First-principles data

r²SCAN run on Sr2Pt2InSn3 [Cm], (010) surface, thickness t = 6.6 Å finished: surface energy per unit area = 0.92 J m⁻²
HSE run on CaZr4Zn5 [P4/mmm], (101) surface, thickness t = 9.9 Å (remark: doubtful: it includes the strain energy of another functional's geometry) finished: surface energy per unit area = 1.67 J m⁻²
SCAN+rVV10 run on Ta6RhPt5 [Immm], (001) surface, thickness t = 17.8 Å (remark: doubtful: it includes the strain energy of another functional's geometry) finished: surface energy per unit area = 3.16 J m⁻²
HSE run on VNiSi [Pnma], (100) surface, thickness t = 14.8 Å (remark: doubtful: it includes the strain energy of another functional's geometry) finished: surface energy per unit area = 3.17 J m⁻²
SOGGA run on CaRuRhC2 [I-4m2], (100) surface, thickness t = 14.8 Å (remark: doubtful: it includes the strain energy of another functional's geometry) finished: surface energy per unit area = 1.71 J m⁻²
HSEsol run on CrPd4 [I4/m], (001) surface, thickness t = 3.9 Å (remark: not the ground state; doubtful: it includes the strain energy of another functional's geometry) finished: surface energy per unit area = 1.71 J m⁻²
GGA-PBEsol run on Ru3Pt2Ni [Cm], (010) surface, thickness t = 6.8 Å finished: surface energy per unit area = 3.01 J m⁻²
PET-MAD-S 1.6 (machine-learned potential) run on Ba5Sr4 [I4/mmm], (100) surface, thickness t = 14.3 Å finished: surface energy per unit area = 0.34 J m⁻²
HSE run on WSi [P4/nmm], (101) surface, thickness t = 11.0 Å (remark: doubtful: it includes the strain energy of another functional's geometry) finished: surface energy per unit area = 2.85 J m⁻²
r2SCAN+SOC run on Pt7Cu4 [P-1], (010) surface, 13.8 Å film (remark: doubtful: it includes the strain energy of another functional's geometry) finished: surface energy per unit area = 2.02 J m⁻²
r²SCAN run on V2WFe [Fm-3m], (110) surface, thickness t = 8.3 Å (remark: doubtful: a missing or small moment may come from starting with too little spin, or none) finished: surface energy per unit area = 3.18 J m⁻²
HSE run on PtNi6Zn2 [C2/m], (100) surface, thickness t = 3.8 Å (remark: doubtful: it includes the strain energy of another functional's geometry) finished: surface energy per unit area = 1.31 J m⁻²
HISS run on Hf4ZrC2N3 [I4mm], (110) surface, thickness t = 6.8 Å (remark: doubtful: it includes the strain energy of another functional's geometry) finished: surface energy per unit area = 1.70 J m⁻²
HSE run on Ga3AlP3Sb [R3m], (11-20) surface, thickness t = 7.9 Å finished: surface energy per unit area = 0.65 J m⁻²
MS-PBEl run on ordered Mg0.75Zn0.25O [Cm], (010) surface, thickness t = 8.2 Å (remark: doubtful: it includes the strain energy of another functional's geometry) finished: surface energy per unit area = 1.27 J m⁻²
PET-OMAD-S (machine-learned potential) run on Rb2KOCl [Cmcm], (110) surface, thickness t = 15.8 Å finished: surface energy per unit area = 0.24 J m⁻²